{"compound": "InGaO₃", "space_group": "R3̄, #148", "system": "-1.2% equibiaxial strain in (0001)", "method": "GLLB-SC", "conduction-band effective mass [m₀]": 0.25}
{"compound": "La₄LuSc₃O₁₂", "space_group": "P1̄, #2", "system": "uniaxial strain ∥ [001]: +2%, transverse dimensions constant", "method": "PBEsol", "conduction-band effective mass [m₀]": 1.42}
{"compound": "Pb₂BiTaO₆", "space_group": "Amm2, #38", "method": "PBEsol", "conduction-band effective mass [m₀]": 0.52}
{"compound": "Hf₂SnO₆", "space_group": "P3̄m1, #164", "system": "at 7.5 gigapascals", "method": "PBEsol", "conduction-band effective mass [m₀]": 0.62}
{"compound": "B₂AlAs₃", "space_group": "Imm2, #44", "method": "r2SCAN", "conduction-band effective mass [m₀]": 0.35}
{"compound": "thortveitite-type magnesium pyroarsenate", "method": "r2SCAN", "conduction-band effective mass [m₀]": 0.42}
{"compound": "Mg₃Zn₅O₈", "space_group": "Cm, #8", "method": "PBEsol", "conduction-band effective mass [m₀]": 0.23}
{"compound": "MgZnO2", "space_group": "C2/m", "method": "PBEsol", "conduction-band effective mass [m₀]": 0.26}